DFT results

YNi4Ga8 in I4/mmm | PBE | heat of formation: -0.43 eV per atom
Sb3Te4 in P6_3/m | MACE-MPA-0 (machine-learned potential) | heat of formation: -0.04 eV per atom
ordered In0.5AlGa0.5S3 in Cm | SevenNet-0 (machine-learned potential) (remark: doubtful: it relaxed to a cell whose proportions differ from the given one's by over 8%) | heat of formation: -0.79 eV per atom
LiGaO2 (lithium gallate) in P4_12_12 | r2SCAN (remark: doubtful: it includes the strain energy of another functional's geometry) | heat of formation: -2.22 eV per atom
delta-hafnium nitride | PBE | heat of formation: -1.71 eV per atom; vs experiment: formation enthalpy = -373.6 kJ/mol (cubic, 298 K)
Cr2AlVSe6 in R3 | MACE-MPA-0 (machine-learned potential) | heat of formation: -0.64 eV per atom
In2Ga2Se3Te in R3m | PBE+D3(BJ) | heat of formation: -0.41 eV per atom
BiSeS in C2/m | vdW-DF-C09 | heat of formation: -0.43 eV per atom
Nb2O5 in P2/m | WC (remark: doubtful: it includes the strain energy of another functional's geometry) | heat of formation: -2.72 eV per atom; vs experiment: formation enthalpy = -454 kcal/mol (high-temperature form, 298 K)
WCr3O8 in Cmmm | r2SCAN (remark: doubtful: it includes the strain energy of another functional's geometry) | heat of formation: -2.31 eV per atom
LiAlTe2 in R-3m | SevenNet-l3i5 (machine-learned potential) | heat of formation: -0.60 eV per atom
β-magnesium arsenide in P-3m1 | PET-OMAD-S (machine-learned potential) | heat of formation: -0.61 eV per atom; vs experiment: Mg3As2 (phase not stated): formation enthalpy = -440 kJ/mol (298 K, Knudsen effusion mass spectrometry)
ordered ZrS1.5Se0.5 in P3m1 | PET-OMat-S+D3(BJ) (machine-learned potential) | heat of formation: -1.59 eV per atom
Nb2AgCu3 in P3m1 | r2SCAN | heat of formation: 0.24 eV per atom
CoNi3Si4 in R3 | LDA (remark: doubtful: it includes the strain energy of another functional's geometry) | heat of formation: -0.55 eV per atom
SnReSe4 in P2/m | PBE (remark: doubtful: it includes the strain energy of another functional's geometry) | heat of formation: -0.15 eV per atom
Y4Sc2InBN8 in Pm | PBE | heat of formation: -1.29 eV per atom
MoReSe4 in P2_1/m | r2SCAN+rVV10 (remark: doubtful: it includes the strain energy of another functional's geometry) | heat of formation: -0.48 eV per atom
WTi2VO8 in C2/m | PW91 (remark: doubtful: it includes the strain energy of another functional's geometry) | heat of formation: -2.65 eV per atom
WBiI in P-6m2 | rev-vdW-DF2 | heat of formation: 0.58 eV per atom
WGe in P2_13 | PBEsol | heat of formation: 0.04 eV per atom
SiC (silicon carbide) in P6_3/mmc | PBE | heat of formation: 0.51 eV per atom; vs experiment: SiC (phase not stated): formation enthalpy = -65.29 kJ/mol (298.15 K)
SnBiSbS4 in I-4m2 | LDA | heat of formation: -0.29 eV per atom
Na2S in Pnma | PBEsol | heat of formation: -1.05 eV per atom; vs experiment: Na2S (cubic, Fm-3m): formation enthalpy = -372 kJ/mol, or -1.29 eV/atom (298 K)
RuSi in P63/mmc | r2SCAN | heat of formation: -0.40 eV per atom; vs experiment: RuSi (phase not stated): formation enthalpy = -67 kJ/mol, or -0.347 eV/atom (298 K)
Bi2Te2S, sheet | PBE+rVV10L (remark: doubtful: it includes the strain energy of another functional's geometry) | heat of formation: -0.26 eV per atom
AlVO2Se2 in Cmmm | PW91 (remark: doubtful: it includes the strain energy of another functional's geometry) | heat of formation: -1.33 eV per atom
ordered K0.5Na0.5NbO3 in R3 | PBEsol | heat of formation: -2.62 eV per atom
NbMoSe3Te in P3m1 | rev-vdW-DF2 | heat of formation: -0.65 eV per atom
Zr2Pt2Te3Se5, sheet | PBE | heat of formation: -0.69 eV per atom
Ba3Cr2O8 in R-3m | LDA (remark: doubtful: it includes the strain energy of another functional's geometry) | heat of formation: -2.78 eV per atom
Chevrel-phase Mo6TlS8 | r2SCAN | heat of formation: -0.78 eV per atom